compound & system & method & remark & result \\
\hline
α-cristobalite SiO$_{2}$(101) surface, reconstructed and NH$_{2}$-decorated, after 1.2 HF/nm² have adsorbed & reaction HF(g) → HF(surface, split or whole), simulation cell with a 1.63 nm² cross-section parallel to the surface & rev-vdW-DF2//r2SCAN+rVV10 & not checked against measurements; the surface is metastable, as it has a lower form & mean ΔE$_{rxn}$ from zero up to this coverage -1.07 eV; average ΔE of reaction over the coverage range from 0.6 per nm² to the present coverage -1.06 eV \\
initially bare CoSi2(111), ending in a Si-Co-Si trilayer, after adsorbing 16.4 N per nm² & reaction NH3(g) → N(surface) + 3/2 H2(g), 1.10 nm² cell & rev-vdW-DF2//r2SCAN+rVV10 & not checked against measurements; a rebuilt layer, which a real surface needn't reach; r2SCAN+rVV10's magnetism here may be an artefact & mean ΔE$_{rxn}$ from zero up to this coverage -0.40 eV \\
Br-substituted H/4H-SiC(000$\bar{1}$) (one H atop each outermost C, 6.1 H per nm² replaced) & reaction H(surface) + 1/2 Br2(g) → Br(surface) + 1/2 H2(g), simulation cell with a 0.98 nm² cross-section parallel to the surface & r2SCAN+rVV10 & this method missed its lab check on metals; on the hexagonally stacked one of this polytype's two terraces & mean ΔE$_{rxn}$ from zero up to this coverage 0.28 eV \\
initially bare diamond(100), with symmetric dimers (2×1), after adsorbing 15.8 HF per nm² & reaction HF(g) → HF(surface, split or whole), simulation cell with a 1.01 nm² cross-section parallel to the surface & r2SCAN+rVV10 & this method missed its lab check on metals; r2SCAN+rVV10's magnetism here may be an artefact & mean ΔE$_{rxn}$ from zero up to this coverage -1.86 eV; average ΔE of reaction over the coverage range from 11.9 per nm² to the present coverage -0.45 eV \\
Cl-covered Rh(111) at a coverage of 8.0 Cl atoms/nm², starting from the clean surface & reaction 1/2 Cl2(g) → Cl(surface), simulation cell with a 0.75 nm² cross-section parallel to the surface & RPBE//r2SCAN+rVV10 & r2SCAN+rVV10 missed its lab check; r2SCAN+rVV10's magnetism here may be an artefact & mean ΔE$_{rxn}$ from zero up to this coverage -1.21 eV; average ΔE of reaction over the coverage range from 5.4 per nm² to the present coverage -0.52 eV \\
fluorinated monoclinic ZrO$_{2}$ (001) slab, 7.5 bridging F per nm², 1.9 O per nm² replaced by 2 F each & reaction O(surface) + F2(g) → 2 F(surface) + 1/2 O2(g), simulation cell with a 1.07 nm² cross-section parallel to the surface & r2SCAN+rVV10 & not checked against measurements; a rebuilt layer, which a real surface needn't reach & mean ΔE$_{rxn}$ from zero up to this coverage -4.96 eV \\
initially clean GaAs(110) after adsorption of 11.8 Br atoms per nm² & reaction 1/2 Br2(g) → Br(surface), simulation cell with a 1.35 nm² cross-section parallel to the surface & RPBE//r2SCAN+rVV10 & r2SCAN+rVV10 missed its lab check on metals; a rebuilt layer, which a real surface needn't reach & mean ΔE$_{rxn}$ from zero up to this coverage -0.97 eV; average ΔE of reaction over the coverage range from 8.9 per nm² to the present coverage -0.55 eV \\
Si(111) terminated with 1 ML H (one per top Si atom) and loaded with 1.7 HCl/nm² & reaction HCl(g) → HCl(surface, split or whole), simulation cell with a 1.15 nm² cross-section parallel to the surface & r2SCAN+rVV10 & this method missed its lab check on metals; a rebuilt layer, which a real surface needn't reach & mean ΔE$_{rxn}$ from zero up to this coverage -0.49 eV; average ΔE of reaction over the coverage range from 0.9 per nm² to the present coverage -0.68 eV \\
rearranged OH-terminated amorphous InGaZnO$_{4}$ after adsorption of 6.9 HCl/nm² & reaction HCl(g) → HCl(surface, split or whole), simulation cell with a 1.16 nm² cross-section parallel to the surface & rev-vdW-DF2//r2SCAN+rVV10 & not checked against measurements; a rebuilt layer, which a real surface needn't reach; one patch of a glass that a learned potential made & mean ΔE$_{rxn}$ from zero up to this coverage -1.33 eV; average ΔE of reaction over the coverage range from 5.2 per nm² to the present coverage -1.03 eV \\
initially bare AlN(10-10), after adsorbing 8.6 F per nm² & reaction 1/2 F2(g) → F(surface), 0.93 nm² cell & RPBE//r2SCAN+rVV10 & not checked against measurements; a rebuilt layer, which a real surface needn't reach & average ΔE of reaction over the coverage range from 6.5 per nm² to the present coverage -2.91 eV \\
initially bare Ag(100), after adsorbing 9.0 O per nm² & reaction O(g) → O(surface), 1.33 nm² cell & r2SCAN+rVV10 & this method missed its lab check; a rebuilt layer, which a real surface needn't reach & mean ΔE$_{rxn}$ from zero up to this coverage -3.54 eV \\
initially clean RuAl(110) after adsorption of 4.0 O atoms per nm² & reaction 1/2 O2(g) → O(surface), simulation cell with a 1.00 nm² cross-section parallel to the surface & rev-vdW-DF2//r2SCAN+rVV10 & r2SCAN+rVV10 missed its lab check; a rebuilt layer, which a real surface needn't reach; r2SCAN+rVV10's magnetism here may be an artefact & mean ΔE$_{rxn}$ from zero up to this coverage -3.75 eV; average ΔE of reaction over the coverage range from 1.0 per nm² to the present coverage -3.96 eV \\
initially bare W(100), after adsorbing 15.0 F per nm² & reaction F(g) → F(surface), 0.80 nm² cell & RPBE//r2SCAN+rVV10 & r2SCAN+rVV10 missed its lab check; r2SCAN+rVV10's magnetism here may be an artefact & mean ΔE$_{rxn}$ from zero up to this coverage -4.77 eV \\
Ge(100)-(2×1), with one OH and one H on each dimer, and every OH on the same side of the row, after replacing 3.1 OH per nm² by F & reaction OH(surface) + 1/2 F2(g) → F(surface) + 1/2 O2(g) + 1/2 H2(g), 1.28 nm² cell & HSE06//r2SCAN+rVV10 & r2SCAN+rVV10 missed its lab check on metals & mean ΔE$_{rxn}$ from zero up to this coverage -0.59 eV \\
rearranged form of fluorinated α-Al2O3(1-102), with terminal F and bridging F, after replacing 3.3 O per nm² by 2 F each & reaction O(surface) + F2(g) → 2 F(surface) + 1/2 O2(g), simulation cell with a 1.22 nm² cross-section parallel to the surface & rev-vdW-DF2//r2SCAN+rVV10 & not checked against measurements; a rebuilt layer, which a real surface needn't reach & mean ΔE$_{rxn}$ from zero up to this coverage -4.53 eV \\
GaN(10$\bar{1}$0) whose top Ga and N atoms carry one OH and one H respectively, after F has displaced 2.0 OH per nm² & reaction OH(surface) + HF(g) → F(surface) + H2O(g), simulation cell with a 0.99 nm² cross-section parallel to the surface & HSE06//r2SCAN+rVV10 & not checked against measurements & mean ΔE$_{rxn}$ from zero up to this coverage -0.29 eV; average ΔE of reaction over the coverage range from 1.0 per nm² to the present coverage -0.29 eV \\
initially clean ZrN(100) after adsorption of 14.3 Br atoms per nm² & reaction 1/2 Br2(g) → Br(surface), simulation cell with a 0.84 nm² cross-section parallel to the surface & r2SCAN+rVV10 & not checked against measurements; a rebuilt layer, which a real surface needn't reach; its electronic state is in doubt & mean ΔE$_{rxn}$ from zero up to this coverage -2.03 eV; average ΔE of reaction over the coverage range from 9.5 per nm² to the present coverage -1.19 eV \\
rearranged form of bare C54-TiSi2(001), after adsorbing 30.6 F per nm² & reaction F(g) → F(surface), 1.57 nm² cell & rev-vdW-DF2//r2SCAN+rVV10 & not checked against measurements; a rebuilt layer, which a real surface needn't reach & mean ΔE$_{rxn}$ from zero up to this coverage -5.17 eV \\
clean (100) surface of cubic TaN after uptake of 15.6 F atoms/nm² & reaction F(g) → F(surface), simulation cell with a 0.77 nm² cross-section parallel to the surface & rev-vdW-DF2//r2SCAN+rVV10 & not checked against measurements; a rebuilt layer, which a real surface needn't reach; r2SCAN+rVV10's magnetism here may be an artefact; the slab may be too thin; the starting surface has a lower form & mean ΔE$_{rxn}$ from zero up to this coverage -5.51 eV \\
reconstructed SrO-terminated tetragonal SrTiO$_{3}$(001) after hydroxylation, with bridging OH on two Sr and lattice OH, in which 6.6 OH per nm² have been replaced by F & reaction OH(surface) + 1/2 F2(g) → F(surface) + 1/2 O2(g) + 1/2 H2(g), simulation cell with a 1.21 nm² cross-section parallel to the surface & RPBE//r2SCAN+rVV10 & not checked against measurements & mean ΔE$_{rxn}$ from zero up to this coverage -1.08 eV \\
hydroxylated MgO(111) surface (13.1 bridging OH per nm²) after adsorption of 1.1 HCl per nm² & reaction HCl(g) → HCl(surface, split or whole), simulation cell with a 0.92 nm² cross-section parallel to the surface & RPBE//r2SCAN+rVV10 & not checked against measurements & mean ΔE$_{rxn}$ from zero up to this coverage -0.67 eV \\
initially bare Al(100), after adsorbing 3.1 S per nm² & reaction H2S(g) → S(surface) + H2(g), 1.27 nm² cell & r2SCAN+rVV10 & this method missed its lab check; a rebuilt layer, which a real surface needn't reach & mean ΔE$_{rxn}$ from zero up to this coverage -1.88 eV \\
Br-covered Nb(110) at a coverage of 3.3 Br atoms/nm², starting from the clean surface & reaction Br(g) → Br(surface), simulation cell with a 0.92 nm² cross-section parallel to the surface & rev-vdW-DF2//r2SCAN+rVV10 & r2SCAN+rVV10 missed its lab check & mean ΔE$_{rxn}$ from zero up to this coverage -4.46 eV \\
F-substituted m-WO$_{3}$(001), initially bare, with 3.7 O per nm² removed and 2 F added for each & reaction O(surface) + 2 HF(g) → 2 F(surface) + H2O(g), simulation cell with a 1.08 nm² cross-section parallel to the surface & r2SCAN+rVV10 & not checked against measurements; a rebuilt layer, which a real surface needn't reach & mean ΔE$_{rxn}$ from zero up to this coverage -1.02 eV; average ΔE of reaction over the coverage range from 2.8 per nm² to the present coverage -1.20 eV \\